Relaxed structures from a DFT study of interstitial H near the interface of Si2N2O on Si(001)

They can include metastable forms and reference structures, such as a clean host or a free molecule. Learned potentials proposed many of the starting structures, and made any amorphous part.

A periodic cell (H9N50O25Si161, charge +1), relaxed in HSE06:
245
Lattice="11.5491 0 0 0 11.5491 0 -0.0578 0.2343 28.0609" pbc="T T T"
O 7.34 7.49 0.099
N 11.323 0.229 0.17
N 3.502 3.333 0.378
Si 9.497 3.906 0.732
Si 6.538 11.494 0.672
Si 1.378 0.334 0.897
Si 5.101 3.699 0.94
Si 5.877 7.646 0.858
Si 1.363 7.775 0.909
Si 9.7 0.099 0.986
Si 10.476 7.804 1.006
Si 2.079 4.021 1.159
Si 1.89 9.809 2.046
Si 5.815 1.808 2.116
Si 9.622 5.866 2.09
Si 5.959 9.653 2.098
Si 5.579 5.72 2.184
Si 9.528 2.058 2.257
Si 9.755 9.676 2.256
Si 1.671 2.081 2.419
Si 1.922 5.988 2.367
Si 7.639 5.814 3.445
Si 3.895 9.758 3.378
Si 3.807 1.909 3.486
Si 7.626 1.984 3.596
Si 11.474 5.773 3.599
Si 7.783 9.615 3.569
Si 0.089 9.745 3.62
Si 11.359 2.037 3.749
Si 3.825 5.929 3.693
Si 3.833 3.876 4.863
Si 7.669 3.935 4.893
Si 7.68 7.7 4.911
Si 11.531 7.76 4.916
Si 3.865 7.897 4.915
Si 3.827 11.589 4.888
Si 7.698 11.575 4.911
Si 11.511 0.07 5.016
Si 11.478 3.944 5.049
Si 5.741 3.929 6.244
Si 1.925 0.063 6.296
Si 5.757 0.052 6.254
Si 1.93 3.886 6.267
Si 9.54 3.929 6.331
Si 9.602 7.742 6.294
Si 1.923 7.779 6.269
Si 5.768 7.795 6.298
Si 9.576 11.587 6.334
Si 1.923 1.989 7.648
Si 5.761 2.001 7.603
Si 1.94 5.818 7.606
Si 5.734 5.832 7.631
Si 9.58 1.988 7.66
Si 9.586 5.831 7.684
Si 1.898 9.689 7.653
Si 5.763 9.715 7.661
Si 9.575 9.666 7.682
Si 3.848 2.012 8.987
Si 7.656 1.995 9.007
Si 11.529 1.99 8.989
Si 0.01 5.787 8.973
Si 3.823 5.805 9.007
Si 7.649 5.818 9.019
Si 3.829 9.703 9.015
Si 11.528 9.678 9.015
Si 7.658 9.708 9.051
Si 0.004 7.707 10.312
Si 3.827 7.741 10.324
Si 7.646 7.746 10.348
Si 3.839 0.114 10.357
Si 7.661 0.107 10.401
Si -0.006 3.886 10.39
Si 3.818 3.892 10.409
Si 7.662 3.887 10.407
Si -0.019 11.631 10.354
Si 9.613 7.707 11.625
Si 1.914 0.149 11.709
Si 1.917 7.738 11.681
Si 5.724 7.703 11.696
Si 9.615 11.64 11.72
Si 5.728 0.113 11.764
Si 1.895 3.884 11.805
Si 5.734 3.866 11.785
Si 9.613 3.876 11.756
Si 9.621 9.635 12.931
Si 1.905 9.723 12.933
Si 5.712 9.655 12.967
Si 5.748 5.798 13.108
Si 9.573 5.84 13.05
Si 1.921 5.854 13.106
Si 1.888 1.979 13.246
Si 5.728 1.994 13.247
Si 9.656 1.964 13.172
Si 7.674 9.529 14.201
Si 3.783 9.646 14.299
Si -0.002 9.793 14.256
Si 11.493 5.968 14.379
Si 7.736 1.928 14.526
Si 3.85 5.779 14.499
Si 7.677 5.763 14.461
Si -0.027 2.023 14.681
Si 3.787 1.969 14.689
Si 7.665 11.355 15.591
Si 7.603 7.735 15.723
Si 3.783 7.779 15.717
Si -0.029 7.972 15.656
Si -0.003 4.171 15.847
Si 3.837 11.393 15.85
Si 7.819 3.88 15.896
Si 11.419 11.462 15.911
Si 3.811 3.984 16.082
Si 9.554 8.208 16.906
Si 5.861 10.663 16.903
Si 1.848 7.826 17.063
Si 5.661 8.154 17.054
Si 1.843 10.972 17.124
Si 5.903 3.656 17.229
Si 9.365 11.101 17.172
Si 9.73 4.412 17.313
Si 1.797 4.641 17.317
H 2.623 1.384 17.772
O 9.319 0.982 18.019
N 1.692 6.289 18.033
N 1.898 9.418 17.966
N 9.107 9.574 18.049
N 6.088 2.176 18.268
H 10.056 3.341 18.277
N 2.126 0.759 18.42
O 5.332 7.247 18.422
O 1.498 3.5 18.502
Si 9.772 6.572 18.459
N 6.306 4.673 18.629
Si 6.19 0.482 18.73
N 8.269 7.145 19.097
Si 5.521 5.972 19.426
Si 8.874 1.456 19.493
Si 1.729 2.315 19.547
Si 6.652 3.247 19.506
Si 8.311 8.839 19.476
N 11.025 7.03 19.641
N 4.891 11.214 19.631
Si 3.386 0.367 19.735
Si 1.12 6.556 19.685
Si 1.64 9.446 19.666
N 7.524 0.475 19.88
H 7.928 6.671 19.927
O 6.831 9.391 19.923
N 3.374 2.073 19.99
N 8.253 3.01 19.967
N 4.127 5.135 20.016
O 0.068 9.631 20.011
N 2.12 7.922 20.331
O 10.158 1.193 20.449
N 2.416 10.734 20.522
Si 4.145 3.44 20.696
Si 10.84 8.382 20.72
O 5.724 3.106 20.848
N 1.355 5.32 20.793
O 6.274 6.482 20.832
Si 5.557 10.01 20.776
N 9.229 8.786 20.942
N 0.805 2.517 20.997
Si 3.012 5.491 21.251
N 4.737 8.604 21.436
Si 7.517 0.341 21.599
Si 10.827 2.085 21.631
Si 8.428 3.269 21.684
O 10.037 3.514 21.796
Si 1.348 3.939 21.845
Si 3.086 8.143 21.801
N 3.064 3.897 21.891
N 6.053 11.144 22.004
H 7.678 4.438 22.118
Si 5.914 7.452 22.114
O -0.032 8.175 22.18
Si 2.395 10.824 22.228
N 8.738 10.984 22.34
N 8.054 1.772 22.489
N 3.068 6.603 22.519
Si 8.693 9.299 22.484
O 3.627 0.21 22.588
N 7.167 8.492 22.738
O 1.078 11.478 22.831
N 2.571 9.304 22.931
Si 5.116 0.347 23.2
N 10.749 1.44 23.24
Si 9.14 0.719 23.426
N 5.155 2.056 23.38
H 6.042 2.535 23.451
N 0.806 4.282 23.467
N 5.385 6.393 23.469
H 6.779 8.84 23.614
Si 11.095 8.073 23.746
Si 0.816 1.11 23.912
O 7.944 6.056 23.867
N 9.738 9.131 23.913
N 2.199 2.151 23.971
Si 3.78 5.991 24.004
N 10.526 6.505 23.964
Si 3.872 2.625 24.321
N 3.493 4.334 24.449
Si 11.314 5.117 24.46
Si 6.528 5.976 24.623
Si 2.187 9.371 24.606
Si 1.893 3.703 24.704
Si 9.198 5.942 24.838
N 0.894 8.213 24.816
N 5.341 11.377 24.799
H 1.757 10.703 24.913
N 8.513 11.569 24.909
N 9.875 4.361 25.036
H 5.152 10.432 25.105
O 6.551 4.483 25.25
Si 9.207 10.04 25.282
N 3.211 6.804 25.412
O 0.572 0.718 25.463
O 3.45 9.309 25.692
O 6.432 7.133 25.767
N 0.69 5.537 25.889
Si 1.519 6.998 25.876
N 4.126 2.096 25.982
Si 5.409 0.984 26.068
N 6.86 1.956 26.135
O 8.087 9.191 26.107
N 9.792 1.739 26.318
O 8.897 6.681 26.25
O 10.416 10.498 26.273
Si 8.254 0.985 26.378
N 1.634 3.249 26.356
Si 10.974 0.482 26.549
Si 9.761 3.433 26.46
Si 6.876 3.62 26.612
Si 7.693 7.714 26.608
Si 3.545 7.979 26.641
Si 2.941 2.441 27.166
Si 0.797 4.424 27.28
N 8.371 3.871 27.379
N 1.985 7.707 27.382
O 5.456 11.659 27.448
O 5.787 4.218 27.599
N 10.787 3.984 27.705
O 4.708 8.061 27.72
H 10.011 8.173 27.656
O 2.404 1.018 27.797
N 8.14 0.296 28.007

A periodic cell (H9N50O25Si161, charge +1), relaxed in HSE06:
245
Lattice="11.5491 0 0 0 11.5491 0 -0.0578 0.2343 28.0609" pbc="T T T"
O 7.342 7.483 0.101
N 11.327 0.226 0.169
N 3.506 3.321 0.371
Si 9.502 3.91 0.729
Si 6.544 11.495 0.676
Si 1.381 0.327 0.893
Si 5.101 3.693 0.938
Si 5.882 7.632 0.865
Si 1.36 7.759 0.912
Si 9.704 0.101 0.982
Si 10.476 7.805 1.009
Si 2.083 4.015 1.146
Si 1.895 9.803 2.037
Si 5.822 1.809 2.12
Si 9.625 5.868 2.09
Si 5.962 9.65 2.095
Si 5.585 5.712 2.191
Si 9.534 2.061 2.253
Si 9.759 9.68 2.254
Si 1.677 2.079 2.412
Si 1.926 5.977 2.367
Si 7.645 5.816 3.448
Si 3.899 9.762 3.372
Si 3.812 1.916 3.484
Si 7.634 1.993 3.596
Si 11.479 5.775 3.598
Si 7.787 9.621 3.566
Si 0.096 9.75 3.613
Si 11.366 2.042 3.742
Si 3.829 5.933 3.693
Si 3.833 0.046 4.882
Si 3.839 3.882 4.862
Si 7.679 3.943 4.896
Si 7.688 7.708 4.908
Si -0.009 7.768 4.908
Si 3.871 7.905 4.909
Si 7.705 11.583 4.908
Si 11.52 0.077 5.009
Si 11.486 3.947 5.045
Si 5.763 0.065 6.249
Si 5.749 3.942 6.242
Si 1.933 0.076 6.29
Si 1.937 3.898 6.263
Si 9.552 3.94 6.329
Si 1.929 7.793 6.263
Si 5.774 7.809 6.291
Si 9.613 7.756 6.286
Si 9.586 11.6 6.328
Si 1.931 2.002 7.643
Si 5.77 2.015 7.599
Si 1.948 5.833 7.598
Si 5.743 5.848 7.626
Si 1.906 9.704 7.647
Si 9.591 2.001 7.656
Si 9.604 5.848 7.673
Si 5.771 9.73 7.655
Si 9.588 9.68 7.674
Si -0.01 2.01 8.986
Si 3.856 2.032 8.981
Si 7.667 2.015 9
Si 0.024 5.809 8.97
Si 3.828 5.827 8.999
Si 7.668 5.842 9
Si -0.01 9.698 9.011
Si 3.838 9.722 9.007
Si 7.67 9.727 9.04
Si -0.009 0.102 10.35
Si 3.85 0.135 10.349
Si 0.017 7.73 10.311
Si 3.833 7.763 10.318
Si 7.665 7.766 10.333
Si 7.677 0.126 10.39
Si 0.008 3.909 10.385
Si 3.825 3.916 10.4
Si 7.682 3.919 10.387
Si 9.626 7.732 11.622
Si 5.744 0.138 11.748
Si 9.626 0.112 11.717
Si 1.925 0.179 11.702
Si 9.625 3.904 11.747
Si 5.742 7.717 11.671
Si 1.927 7.768 11.685
Si 1.906 3.916 11.804
Si 5.754 3.917 11.754
Si 5.739 9.667 12.934
Si 9.639 9.659 12.934
Si 1.916 9.762 12.935
Si 9.58 5.866 13.045
Si 5.752 5.833 13.106
Si 1.928 5.886 13.111
Si 1.902 2.005 13.243
Si 5.77 2.046 13.196
Si 9.672 1.991 13.161
Si 7.682 9.54 14.193
Si 3.815 9.666 14.271
Si 0.014 9.815 14.27
Si 11.494 5.996 14.378
Si 7.751 1.965 14.513
Si 3.854 5.834 14.509
Si 7.682 5.782 14.453
Si 3.844 2.087 14.631
Si -0.019 2.071 14.68
Si 7.671 11.382 15.559
Si 7.603 7.749 15.72
Si 3.767 7.835 15.74
Si 11.511 7.996 15.663
Si 4.15 11.505 15.66
Si 7.818 3.906 15.897
Si -0.006 4.207 15.851
Si 11.352 11.509 15.893
Si 3.817 4.04 16.091
H 2.816 11.338 16.508
Si 9.544 8.231 16.913
Si 5.929 10.657 16.935
Si 1.818 7.861 17.09
Si 5.663 8.155 17.058
Si 5.9 3.675 17.229
Si 9.323 11.124 17.172
Si 9.724 4.435 17.315
Si 1.787 4.647 17.331
Si 1.496 11.069 17.441
O 9.272 1.002 18.012
N 1.672 6.307 18.034
N 1.821 9.449 18.018
N 9.087 9.599 18.048
N 6.079 2.195 18.254
H 10.045 3.359 18.274
O 5.322 7.248 18.417
O 1.478 3.496 18.48
Si 9.764 6.593 18.467
N 6.305 4.688 18.627
Si 6.145 0.51 18.743
N 1.849 0.65 18.661
N 8.253 7.166 19.085
Si 5.495 5.968 19.427
Si 8.838 1.461 19.497
Si 1.694 2.227 19.451
Si 6.635 3.257 19.507
Si 8.29 8.856 19.484
N 11.013 7.045 19.648
N 4.838 11.216 19.591
Si 3.292 0.336 19.728
Si 1.105 6.548 19.696
Si 1.643 9.431 19.745
N 7.483 0.486 19.882
N 3.348 2.047 19.94
H 7.891 6.683 19.902
O 6.804 9.4 19.917
N 8.235 3.018 19.968
N 4.1 5.125 19.991
O 0.07 9.648 20.074
O 10.118 1.175 20.444
N 2.108 7.892 20.352
N 2.524 10.613 20.627
Si 4.106 3.406 20.652
Si 10.827 8.386 20.741
O 5.692 3.1 20.831
N 1.337 5.304 20.787
O 6.258 6.474 20.826
Si 5.504 10.014 20.753
N 9.212 8.79 20.946
N 0.789 2.497 20.95
Si 2.996 5.465 21.244
N 4.725 8.589 21.433
Si 7.483 0.337 21.6
Si 10.826 2.069 21.604
Si 8.419 3.261 21.688
O 10.027 3.495 21.79
Si 1.334 3.899 21.808
Si 3.082 8.123 21.822
N 3.052 3.867 21.87
N 6.01 11.143 21.985
H 7.669 4.431 22.125
Si 5.901 7.445 22.113
O -0.045 8.164 22.198
Si 2.417 10.771 22.306
N 8.699 10.977 22.343
N 8.033 1.766 22.488
N 3.066 6.571 22.515
Si 8.673 9.294 22.492
N 7.156 8.478 22.744
O 3.607 11.726 22.732
O 1.072 11.433 22.843
N 2.582 9.246 22.998
Si 5.125 0.328 23.231
N 10.743 1.417 23.215
Si 9.13 0.713 23.415
N 5.155 2.038 23.388
H 6.033 2.534 23.442
N 0.794 4.26 23.442
N 5.38 6.386 23.471
H 6.772 8.811 23.627
Si 11.082 8.066 23.763
Si 0.806 1.09 23.895
O 7.941 6.054 23.871
N 9.725 9.128 23.916
N 2.183 2.138 23.962
Si 3.774 5.971 23.999
N 10.518 6.495 23.965
Si 3.857 2.606 24.308
N 3.483 4.317 24.442
Si 11.305 5.096 24.434
Si 6.524 5.976 24.624
Si 1.878 3.692 24.69
Si 2.178 9.346 24.657
Si 9.195 5.933 24.841
N 5.406 11.36 24.822
N 0.866 8.204 24.854
H 1.75 10.684 24.937
N 8.519 11.573 24.91
N 9.866 4.35 25.03
H 5.204 10.42 25.133
O 6.548 4.486 25.255
Si 9.202 10.041 25.286
N 3.204 6.798 25.403
O 0.559 0.709 25.451
O 6.43 7.134 25.768
O 3.433 9.303 25.753
N 0.696 5.503 25.862
Si 1.51 6.972 25.876
N 4.121 2.076 25.971
Si 5.418 0.983 26.073
N 6.863 1.961 26.144
O 8.082 9.192 26.113
N 9.793 1.739 26.328
N 1.633 3.227 26.349
O 8.897 6.679 26.252
O 10.409 10.493 26.283
Si 8.256 0.986 26.377
Si 10.973 0.477 26.546
Si 9.761 3.431 26.46
Si 6.879 3.624 26.615
Si 7.693 7.712 26.608
Si 3.537 7.947 26.658
Si 2.942 2.425 27.156
Si 0.801 4.408 27.266
N 8.374 3.877 27.381
N 1.979 7.657 27.394
O 5.452 11.673 27.464
O 5.79 4.224 27.604
N 10.789 3.987 27.702
O 4.7 8.018 27.738
H 10.01 8.171 27.659
O 2.408 1.006 27.796
N 8.142 0.295 28.009

A periodic cell (H9N50O25Si161, net moment 1 μB), relaxed in HSE06:
245
Lattice="11.5491 0 0 0 11.5491 0 -0.0578 0.2343 28.0609" pbc="T T T"
O 7.345 7.482 0.104
N 11.325 0.23 0.172
N 3.504 3.32 0.373
Si 9.504 3.909 0.729
Si 6.543 11.495 0.676
Si 1.38 0.328 0.894
Si 5.099 3.689 0.94
Si 5.882 7.629 0.864
Si 1.361 7.757 0.915
Si 9.703 0.099 0.983
Si 10.477 7.798 1.012
Si 2.08 4.013 1.146
Si 1.892 9.8 2.04
Si 5.818 1.803 2.121
Si 9.624 5.859 2.092
Si 5.96 9.644 2.093
Si 5.582 5.705 2.189
Si 9.532 2.057 2.254
Si 9.756 9.673 2.253
Si 1.675 2.076 2.415
Si 1.925 5.97 2.368
Si 7.64 5.8 3.444
Si 3.896 9.749 3.374
Si 3.809 1.903 3.487
Si 7.631 1.98 3.596
Si 11.478 5.758 3.596
Si 7.783 9.607 3.565
Si 0.092 9.735 3.615
Si 11.364 2.029 3.745
Si 3.827 5.917 3.694
Si 3.835 3.867 4.867
Si 7.672 3.927 4.896
Si 7.68 7.687 4.902
Si 11.537 7.747 4.906
Si 3.866 7.887 4.911
Si 3.829 11.58 4.885
Si 7.699 11.567 4.906
Si 11.514 0.061 5.011
Si 11.48 3.933 5.049
Si 5.744 3.921 6.247
Si 1.927 0.053 6.293
Si 1.932 3.877 6.269
Si 9.543 3.919 6.331
Si 9.605 7.72 6.275
Si 1.924 7.767 6.263
Si 5.77 7.784 6.292
Si 5.76 11.593 6.252
Si 9.578 11.575 6.327
Si 1.924 1.978 7.647
Si 5.764 1.992 7.603
Si 1.942 5.81 7.606
Si 5.738 5.825 7.633
Si 1.898 9.676 7.646
Si 9.581 1.978 7.654
Si 9.589 5.821 7.681
Si 9.577 9.639 7.652
Si 5.766 9.703 7.654
Si 3.85 2.001 8.985
Si 7.661 1.986 9.005
Si 11.527 1.978 8.984
Si 0.012 5.777 8.974
Si 3.825 5.799 9.008
Si 7.655 5.812 9.02
Si 3.831 9.688 9.006
Si 7.673 9.684 9.028
Si 11.518 9.653 8.991
Si 3.84 0.097 10.345
Si 0.004 7.698 10.311
Si 3.827 7.734 10.328
Si 11.509 11.601 10.322
Si -0.003 3.875 10.39
Si 3.82 3.883 10.406
Si 7.669 3.883 10.406
Si 7.651 7.741 10.352
Si 7.684 11.626 10.369
Si 9.619 7.711 11.633
Si 1.886 0.105 11.66
Si 1.914 7.729 11.684
Si 5.727 7.698 11.701
Si 5.757 11.616 11.716
Si 9.617 11.638 11.72
Si 1.899 3.868 11.803
Si 5.737 3.86 11.778
Si 9.619 3.879 11.762
Si 9.627 9.641 12.942
Si 1.901 9.714 12.939
Si 5.701 9.647 12.983
Si 1.919 5.843 13.107
Si 5.756 5.793 13.112
Si 9.585 5.846 13.061
Si 1.853 1.918 13.18
Si 5.783 1.939 13.168
Si 9.67 1.97 13.179
Si 7.673 9.528 14.205
Si 3.767 9.646 14.324
Si 0.001 9.822 14.273
Si 3.816 1.654 14.446
Si 11.502 5.987 14.397
Si 7.742 1.925 14.528
Si 3.854 5.835 14.493
Si 7.683 5.773 14.467
Si -0.012 2.033 14.693
H 3.671 2.91 15.461
Si 7.666 11.355 15.593
Si 7.602 7.742 15.737
Si 3.767 7.797 15.732
Si -0.023 8.005 15.668
Si 7.821 3.889 15.897
Si 0.037 4.194 15.866
Si 3.804 11.351 15.901
Si 11.442 11.489 15.939
Si 3.872 4.409 16.338
Si 9.556 8.227 16.92
Si 5.862 10.68 16.905
Si 1.835 7.895 17.104
Si 5.655 8.165 17.064
Si 9.37 11.12 17.171
Si 5.927 3.723 17.278
Si 9.743 4.432 17.312
Si 1.827 11.116 17.266
Si 1.795 4.73 17.392
O 9.296 1 18.016
N 1.897 9.468 17.999
N 1.625 6.37 18.073
N 9.102 9.596 18.054
N 6.089 2.22 18.282
H 10.048 3.358 18.278
O 5.339 7.266 18.439
O 1.516 3.535 18.504
Si 9.769 6.598 18.483
N 1.95 0.683 18.602
Si 6.157 0.515 18.732
N 6.365 4.71 18.679
N 8.258 7.173 19.099
Si 1.743 2.23 19.426
Si 5.521 5.988 19.443
Si 8.861 1.456 19.498
Si 6.66 3.265 19.54
Si 8.296 8.866 19.482
N 4.86 11.229 19.606
Si 3.32 0.359 19.718
Si 1.091 6.593 19.727
N 10.993 7.056 19.69
Si 1.649 9.476 19.704
N 7.498 0.49 19.883
H 7.905 6.696 19.922
O 6.814 9.407 19.933
N 3.38 2.065 19.976
N 8.263 3.012 19.983
N 4.124 5.141 20.006
O 0.071 9.669 20.044
N 2.095 7.936 20.366
O 10.134 1.169 20.456
N 2.521 10.65 20.618
Si 4.128 3.425 20.674
Si 10.83 8.425 20.74
N 1.346 5.329 20.795
Si 5.516 10.032 20.755
N 0.815 2.503 20.939
O 5.717 3.125 20.868
O 6.27 6.499 20.85
N 9.214 8.817 20.952
Si 3.006 5.487 21.244
N 4.727 8.614 21.443
Si 7.496 0.353 21.601
Si 10.857 2.071 21.597
Si 8.451 3.269 21.693
O 10.06 3.499 21.795
Si 1.345 3.913 21.796
Si 3.078 8.15 21.819
N 3.062 3.894 21.882
N 6.027 11.157 21.994
H 7.712 4.446 22.127
Si 5.901 7.473 22.122
O -0.042 8.214 22.203
Si 2.424 10.791 22.295
N 8.709 10.993 22.353
N 8.046 1.781 22.499
N 3.071 6.597 22.516
Si 8.674 9.311 22.495
O 3.615 11.736 22.742
N 7.158 8.498 22.761
O 1.082 11.444 22.854
N 2.586 9.271 23.001
Si 5.135 0.338 23.232
N 10.757 1.429 23.22
Si 9.142 0.729 23.418
N 5.167 2.047 23.402
H 6.041 2.551 23.42
N 0.803 4.271 23.441
N 5.381 6.405 23.48
H 6.773 8.844 23.638
Si 11.085 8.085 23.761
Si 0.815 1.103 23.9
O 7.944 6.065 23.873
N 9.721 9.136 23.927
N 2.195 2.148 23.968
Si 3.775 5.987 23.995
N 10.526 6.507 23.957
Si 3.866 2.62 24.311
N 3.492 4.331 24.449
Si 11.312 5.107 24.428
Si 6.527 5.989 24.626
Si 1.886 3.702 24.684
Si 2.179 9.364 24.655
Si 9.203 5.949 24.836
N 5.411 11.367 24.827
N 0.868 8.218 24.855
N 8.526 11.585 24.916
N 9.871 4.364 25.028
H 1.746 10.695 24.958
H 5.199 10.429 25.137
O 6.55 4.498 25.259
Si 9.204 10.051 25.291
N 3.202 6.806 25.405
O 0.564 0.727 25.459
O 6.437 7.144 25.774
O 3.433 9.312 25.756
N 0.69 5.519 25.867
Si 1.509 6.985 25.875
N 4.124 2.085 25.976
Si 5.421 0.991 26.074
O 8.087 9.206 26.129
N 6.866 1.969 26.15
O 8.907 6.694 26.249
N 9.794 1.75 26.334
N 1.637 3.241 26.346
O 10.414 10.503 26.286
Si 8.258 0.994 26.379
Si 10.975 0.488 26.548
Si 9.763 3.444 26.456
Si 6.88 3.632 26.615
Si 7.7 7.721 26.611
Si 3.536 7.954 26.657
Si 2.94 2.431 27.154
Si 0.802 4.418 27.263
N 8.376 3.888 27.379
N 1.979 7.665 27.397
O 5.451 11.678 27.465
O 5.791 4.223 27.608
N 10.791 3.994 27.702
O 4.701 8.018 27.737
H 10.017 8.163 27.66
O 2.403 1.011 27.794
N 8.142 0.297 28.01

A periodic cell (H9N50O25Si161, net moment 1 μB), relaxed in HSE06:
245
Lattice="11.5491 0 0 0 11.5491 0 -0.0578 0.2343 28.0609" pbc="T T T"
O 7.342 7.481 0.097
N 11.327 0.23 0.169
N 3.506 3.322 0.375
Si 9.505 3.912 0.732
Si 6.545 11.497 0.676
Si 1.382 0.33 0.892
Si 5.101 3.691 0.943
Si 5.883 7.63 0.863
Si 1.364 7.76 0.914
Si 9.705 0.101 0.983
Si 10.479 7.8 1.012
Si 2.083 4.014 1.148
Si 1.897 9.803 2.039
Si 5.823 1.805 2.123
Si 9.629 5.862 2.096
Si 5.965 9.646 2.093
Si 5.588 5.708 2.193
Si 9.537 2.058 2.256
Si 9.761 9.676 2.254
Si 1.679 2.076 2.416
Si 1.93 5.974 2.369
Si 3.902 9.751 3.375
Si 3.813 1.904 3.489
Si 7.648 5.804 3.451
Si 7.637 1.981 3.6
Si 11.485 5.761 3.599
Si 7.789 9.609 3.567
Si 0.098 9.738 3.615
Si 11.369 2.03 3.748
Si 3.832 5.92 3.697
Si 3.842 3.869 4.869
Si 7.681 3.929 4.901
Si 7.691 7.694 4.909
Si -0.003 7.751 4.908
Si 3.875 7.891 4.913
Si 3.836 11.581 4.887
Si 7.707 11.568 4.911
Si 11.521 0.061 5.015
Si 11.488 3.934 5.051
Si 5.752 3.923 6.25
Si 1.935 0.054 6.297
Si 1.94 3.878 6.271
Si 9.553 3.921 6.337
Si 9.62 7.729 6.284
Si 1.933 7.77 6.266
Si 5.778 7.788 6.295
Si 5.766 11.594 6.255
Si 9.587 11.575 6.334
Si 5.773 1.993 7.606
Si 1.951 5.812 7.607
Si 5.747 5.828 7.634
Si 1.934 1.98 7.65
Si 9.594 1.977 7.661
Si 9.603 5.827 7.683
Si 9.594 9.646 7.672
Si 1.909 9.678 7.652
Si 5.775 9.705 7.661
Si -0.008 1.98 8.993
Si 3.86 2.002 8.989
Si 7.671 1.986 9.008
Si 0.024 5.782 8.978
Si 3.834 5.8 9.009
Si 7.667 5.817 9.018
Si -0.008 9.667 9.016
Si 3.84 9.689 9.013
Si 7.68 9.681 9.038
Si 0.012 7.7 10.32
Si 3.833 7.732 10.333
Si 3.855 0.099 10.352
Si 0.01 3.879 10.392
Si 3.832 3.885 10.407
Si 7.686 3.889 10.4
Si 7.649 7.735 10.365
Si 0.002 11.618 10.356
Si 7.701 11.626 10.373
Si 9.621 7.709 11.637
Si 1.933 0.138 11.712
Si 1.922 7.738 11.694
Si 5.72 7.68 11.72
Si 5.774 11.607 11.716
Si 9.637 11.638 11.722
Si 1.91 3.873 11.807
Si 5.758 3.857 11.765
Si 9.631 3.878 11.762
Si 9.636 9.64 12.943
Si 5.706 9.638 12.985
Si 1.917 9.721 12.953
Si 5.819 1.94 13.147
Si 1.905 5.847 13.11
Si 5.722 5.763 13.133
Si 9.571 5.842 13.063
Si 1.942 1.969 13.248
Si 9.704 1.967 13.177
Si 7.679 9.524 14.203
Si 3.781 9.648 14.342
Si 0.008 9.827 14.275
Si 11.486 5.992 14.399
Si 7.771 1.92 14.511
Si 3.798 5.735 14.534
Si 7.666 5.758 14.467
Si 3.933 1.89 14.566
Si 0.019 2.036 14.694
Si 7.667 11.352 15.588
Si 7.6 7.733 15.73
Si 3.758 7.758 15.739
Si -0.026 8.009 15.672
Si 7.806 3.875 15.897
Si 0.01 4.191 15.858
Si 3.82 11.418 15.885
Si 11.447 11.494 15.941
Si 3.792 3.82 16.07
H 2.81 2.797 16.664
Si 9.549 8.224 16.917
Si 5.854 10.669 16.894
Si 1.835 7.909 17.108
Si 5.649 8.156 17.051
Si 5.881 3.614 17.227
Si 9.367 11.119 17.166
Si 9.727 4.426 17.318
Si 1.839 11.136 17.258
Si 1.765 4.75 17.383
O 9.286 0.999 18.01
N 1.905 9.484 17.995
N 9.095 9.593 18.049
N 1.631 6.381 18.079
N 6.091 2.167 18.27
H 10.052 3.356 18.282
O 5.326 7.25 18.42
O 1.49 3.581 18.532
Si 9.762 6.596 18.482
N 1.935 0.697 18.602
N 6.275 4.665 18.613
Si 6.158 0.476 18.731
N 8.248 7.17 19.094
Si 1.728 2.249 19.421
Si 5.494 5.967 19.415
Si 8.845 1.456 19.49
Si 6.63 3.249 19.508
Si 8.287 8.864 19.476
N 4.847 11.224 19.609
Si 3.31 0.371 19.714
Si 1.086 6.601 19.734
N 10.988 7.06 19.683
Si 1.645 9.486 19.7
N 7.498 0.472 19.882
H 7.888 6.694 19.914
O 6.801 9.399 19.925
N 3.367 2.077 19.968
N 8.233 3.014 19.964
N 4.095 5.146 20.001
O 0.065 9.674 20.033
O 10.121 1.181 20.449
N 2.088 7.945 20.368
N 2.511 10.661 20.616
Si 4.112 3.435 20.667
Si 10.825 8.431 20.733
O 5.701 3.128 20.847
N 1.331 5.343 20.811
O 6.255 6.475 20.823
Si 5.505 10.025 20.754
N 0.802 2.513 20.939
N 9.208 8.82 20.944
Si 2.992 5.492 21.251
N 4.722 8.603 21.436
Si 7.49 0.343 21.598
Si 10.841 2.083 21.592
Si 8.426 3.268 21.677
O 10.034 3.505 21.783
Si 1.335 3.918 21.799
Si 3.073 8.153 21.82
N 3.051 3.898 21.883
N 6.02 11.149 21.994
H 7.683 4.44 22.118
Si 5.897 7.454 22.1
O 11.499 8.222 22.198
Si 2.418 10.799 22.293
N 8.703 10.988 22.356
N 8.035 1.777 22.488
N 3.064 6.603 22.521
Si 8.668 9.305 22.49
O 3.61 0.195 22.738
N 7.155 8.481 22.742
O 1.075 11.447 22.854
N 2.587 9.279 22.999
Si 5.131 0.339 23.229
N 10.747 1.437 23.213
Si 9.134 0.731 23.413
N 5.164 2.049 23.396
H 6.039 2.551 23.422
N 0.796 4.27 23.446
N 5.38 6.393 23.467
H 6.768 8.811 23.625
Si 11.083 8.087 23.758
Si 0.807 1.108 23.894
O 7.944 6.061 23.866
N 9.714 9.133 23.925
N 2.191 2.148 23.968
Si 3.773 5.987 23.994
N 10.526 6.509 23.955
Si 3.863 2.62 24.308
N 3.489 4.331 24.448
Si 11.311 5.111 24.434
Si 6.526 5.987 24.617
Si 1.884 3.702 24.685
Si 2.179 9.369 24.654
Si 9.201 5.951 24.832
N 0.869 8.221 24.85
N 5.408 11.371 24.824
N 8.523 11.59 24.914
N 9.87 4.368 25.032
H 1.745 10.7 24.958
H 5.202 10.432 25.134
O 6.551 4.501 25.261
Si 9.199 10.055 25.287
N 3.203 6.808 25.405
O 0.557 0.731 25.453
O 6.434 7.15 25.759
O 3.435 9.315 25.753
N 0.689 5.525 25.87
Si 1.509 6.989 25.873
N 4.124 2.088 25.973
Si 5.42 0.994 26.073
O 8.081 9.212 26.125
N 6.865 1.973 26.151
O 8.902 6.699 26.242
N 9.793 1.754 26.336
N 1.636 3.245 26.348
O 10.41 10.505 26.282
Si 8.258 0.998 26.379
Si 10.972 0.49 26.546
Si 9.762 3.447 26.459
Si 6.881 3.636 26.617
Si 7.694 7.725 26.603
Si 3.538 7.957 26.655
Si 2.941 2.435 27.154
Si 0.803 4.422 27.266
N 8.376 3.891 27.383
N 1.979 7.67 27.394
O 5.453 11.682 27.464
O 5.791 4.228 27.609
N 10.792 3.997 27.704
O 4.701 8.02 27.738
H 10.018 8.163 27.66
O 2.404 1.014 27.792
N 8.143 0.3 28.01
